* GaAs:Zn,S ([Zn] = 10^20.52 cm⁻³, [S] = 10^17.3 cm⁻³) grown at 1000 °C with anion share 0.75: r2SCAN log10 of the holes per cm³ 20.52, log10 of the compensating charge per cm³ 17.51, log10 of the solubility per cm³ 20.79, supersaturation -0.199 eV